Computed values

Q: What does r²SCAN on HSE06 geometries give for the point defect Te_Si in c-Si (charge +1, spin 1/2, about Td symmetry, nucleus: Si with 4 Si at 2.35 to 2.36 Å, 3.87 Å from the atom with the most spin, mean of 12 alike) (remark: probably depends on the cell's size; sensitive to the k-mesh; the isotropic part lacks core polarization)?
A: The A_iso(²⁹Si) is -2.53 MHz and the b(²⁹Si) (A∥ = a + 2b) is -0.68 MHz.

Task: estimate the r²SCAN on HSE06 geometries result for a nearest-neighbor As_Si–Va_Si pair in 4H-SiC (4H polytype, charge -2, spin 1/2, on the quasi-cubic site of Si and the quasi-cubic site of Si, about C1 symmetry, nucleus: Si with 4 C at 1.83 to 1.90 Å, 1.83 Å from the atom with the most spin) (remark: the isotropic part lacks core polarization).
Answer: A_iso(²⁹Si) 32.7 MHz and b(²⁹Si) (A∥ = a + 2b) 0.74 MHz

Task: estimate the PBEsol on HSE06 geometries result for a nearest-neighbor B_Si–Ga_Si pair in alpha-quartz SiO2 (P3221, #154) (charge -1, spin 1/2, about C1 symmetry, nucleus: Si with 4 O at 1.60 to 1.63 Å, 3.17 Å from the atom with the most spin) (remark: the isotropic part lacks core polarization).
Answer: A_iso(²⁹Si) 2.85 MHz and b(²⁹Si) (A∥ = a + 2b) -0.54 MHz

Q: What does r²SCAN on HSE06 geometries give for the point defect P_Si in beta-Si3N4 (charge -2, spin 1/2, about C1 symmetry, nucleus: Si with 4 N at 1.72 to 1.75 Å, 2.59 Å from the atom with the most spin) (remark: this charge is never the stable one; the isotropic part lacks core polarization)?
A: The A_iso(²⁹Si) is -11.4 MHz and the b(²⁹Si) (A∥ = a + 2b) is -2.24 MHz.